Relaxed structures from a DFT study of the aqueous cleavage of the Si-O bond of Si(CH3)(OH)2-OH (a cluster model of a low-k organosilicate) by water; 3 further explicit waters

They can include metastable forms and fragments. Learned potentials proposed many of the starting structures.

The reactants' complex (1 C, 14 H, 7 O and 1 Si atoms, singlet), relaxed in B3LYP-D4 in a continuum of water:
23
pbc="F F F"
C -0.957 2.54 2.446
Si -0.376 1.316 1.199
O -1.586 1.05 0.107
O 0.011 -0.084 1.983
O 0.955 1.916 0.423
O -0.72 -0.173 -2.202
O -1.096 -2.684 -1.137
O 1.862 -0.045 -1.299
O 1.063 -2.041 0.374
H -1.19 3.505 1.968
H -1.867 2.18 2.952
H -0.185 2.714 3.214
H -1.346 0.637 -0.757
H 0.393 -0.827 1.458
H 1.398 1.313 -0.219
H -0.937 0.166 -3.083
H 0.257 -0.076 -2.096
H -0.976 -3.387 -1.794
H -1.05 -1.842 -1.648
H 1.779 -0.847 -0.726
H 2.711 -0.118 -1.759
H 0.306 -2.419 -0.144
H 1.552 -2.794 0.739

The products' complex (1 C, 14 H, 7 O and 1 Si atoms, singlet), relaxed in B3LYP-D4 in a continuum of water:
23
pbc="F F F"
C -1.881 -1.281 -2.789
Si -0.865 -0.732 -1.354
O -0.056 -2.03 -0.727
O 0.21 0.404 -1.88
O -0.663 0.178 2.255
O 2.025 1.217 0.013
O 0.453 2.64 1.706
O -1.866 -0.092 -0.207
O 1.557 -1.125 1.32
H -2.597 -2.062 -2.486
H -1.242 -1.69 -3.588
H -2.452 -0.437 -3.207
H 0.568 -1.847 0.014
H 0.893 0.734 -1.246
H 0.134 -0.389 2.123
H 1.531 1.849 0.599
H 2.857 1.653 -0.223
H -0.198 3.183 1.235
H -0.042 1.834 1.989
H -1.513 0.011 0.708
H -1.079 -0.116 3.079
H 1.944 -0.32 0.895
H 2.284 -1.58 1.77

An intermediate (1 C, 14 H, 7 O and 1 Si atoms, singlet), relaxed in B3LYP-D4 in a continuum of water:
23
pbc="F F F"
C -1.737 0.204 -1.176
Si -0.03 0.861 -0.757
O 0.833 1.919 -1.752
O -0.636 2.205 0.261
O 0.77 0.344 0.776
O 0.771 -0.515 -1.515
O 1.565 -2.052 1.247
O 0.186 -3.029 -0.864
O -0.089 1.799 2.806
H -2.112 -0.38 -0.318
H -1.736 -0.458 -2.055
H -2.458 1.019 -1.346
H 0.711 2.846 -1.501
H -1.403 2.654 -0.119
H 0.523 0.781 1.646
H 0.648 -3.63 -1.468
H 1.737 -0.455 -1.552
H 1.102 -0.614 0.94
H 1.224 -2.354 2.104
H 1.085 -2.588 0.562
H 0.367 -2.109 -1.212
H -0.808 1.383 3.307
H -0.514 2.169 1.988
